Calculations on interstitial B at the coincidence interface of B20 CoSi(001) with Ta-terminated WC-type TaN(0001) (interfacial solute density of one atom per 1.54 nm², 8:21 surface cells in coincidence at 0°, TaN side strained by -0.5% and -1.5%) with r2SCAN (remark: not checked against measurements; an idealized interface, with no sites tried inside the TaN; r2SCAN probably overstates its magnetism; the host has moments that may be an artifact; the interface was relaxed in a higher electronic state; the conductor would break within itself first) yield an E$_{seg}$,FS (interstitial site in bulk CoSi, solute on the TaN fracture surface, negative if favourable) of -2.83 eV.
Calculations on an O atom (bonded to 1 In, 2 Ga and 1 Zn; 3.37 Å from the defect) at an O vacancy with one H 3.6 Å away (charge -1; as H on metal; the missing O was bonded to 2 In and 1 Zn; the metals nearest to the vacant site are Zn at 1.4 Å, Ga at 1.5 Å, In at 2.4 Å, Zn at 2.9 Å and Zn at 3.5 Å) in amorphous phase of InGaZnO$_4$ (3 K/ps quench) with r2SCAN (remark: such values missed their lab check; a learned potential made the glass; metals trap two of the electrons, and in HSE06 such forms are almost never as stable as charge +1) yield a nuclear quadrupole coupling constant C_Q of ¹⁷O of -2.14 MHz and an EFG asymmetry parameter η of 0.27.
Calculations on the N_O substitutional defect near the Al$_2$SiO$_5$/GaN(0001) interface (z = 0.8 Å into the a-Al$_2$SiO$_5$ from interface 1, GaN Ga face (0001) against amorphous Al$_2$SiO$_5$, coordinated by 2 Al and 1 Ga) with r2SCAN (remark: one site in one model; not converged with the cell's size; the same calculation in HSE06 missed its lab check) yield a defect effective U parameter centered on charge state +1 of -0.93 eV and a defect effective U parameter centered on charge state 0 of 1.47 eV.
Calculations on a Hf atom (bonded to 6 O at 1.99 to 2.31 Å; 5.5 Å from the defect's centre; 1.4 Å into the orthorhombic Hf0.5Zr0.5O2 from the interface) at an O vacancy with added 2 H (charge +4; 0.4 Å into the amorphous SiO2 from the interface) in a stack of orthorhombic Hf$_{0.5}$Zr$_{0.5}$O$_2$(100)/amorphous SiO$_2$ stack with HSE06 ΔSCF (remark: atoms' shifts narrowly missed their lab check; one small model of the interface; the alloy is an ordered stand-in; the passivant doesn't stay bonded at the defect; the frozen core made Hf's shifts 21% too large in test molecules) yield a Hf 4f binding-energy shift relative to the defect-free orthorhombic Hf$_{0.5}$Zr$_{0.5}$O$_2$ mean line of 0.92 eV.